{"formula": "Co2Ni4Si3", "sg": "Amm2", "xc": "r²SCAN", "maximum local moment m_max [μ_B]": 1.10, "μ_0M_s [T]": 0.00, "absolute value of the spin polarization at E_F [%]": 0.00, "E(lowest non-FM order) − E(FM) [meV per magnetic atom]": -28}
{"formula": "Mg2CoSe3", "sg": "Pmn21", "xc": "r²SCAN+rVV10", "maximum local moment m_max [μ_B]": 2.22, "μ_0M_s [T]": 0.00, "E(lowest non-FM order) − E(FM) [meV per magnetic atom]": -195}
{"formula": "GdRu3B2", "sg": "P6/mmm", "xc": "r²SCAN", "maximum local moment m_max [μ_B]": 7.12, "μ_0M_s [T]": 0.96, "absolute value of the spin polarization at E_F [%]": 18, "E(lowest non-FM order) − E(FM) [meV per magnetic atom]": 35}
{"formula": "MgMo2Se7", "sg": "P-3m1", "xc": "r²SCAN+rVV10", "remark": "the magnetic order is undecided", "maximum local moment m_max [μ_B]": 0.29, "μ_0M_s [T]": 0.02, "absolute value of the spin polarization at E_F [%]": 22, "E(lowest non-FM order) − E(FM) [meV per magnetic atom]": 0.0}